Simulation summary

formula	symmetry	case	method	result
AuInY₂	P4/mmm	(102) face, Y termination above AuIn	DFT (r2SCAN)	vacuum work function 3.54 eV
ordered AlSb₀.₂₅As₀.₇₅	P4̄3m	(100) face, half a layer of Al termination above SbAs, from the bulk band edges	hybrid DFT (HSE06)	VBM depth below vacuum 5.45 eV
palladium(II) disulfate (PdS₂O₇)	P2₁/c	(100) face, Pd termination above half a layer of O and O, from the bulk band edges	hybrid DFT (HSE06)	electron affinity 5.31 eV
vanadium(IV) oxide(B)	C2/m	(010) face, VO₂ termination above VO₂	DFT (r2SCAN)	tensile surface stress τ averaged over in-plane directions 2.4 N/m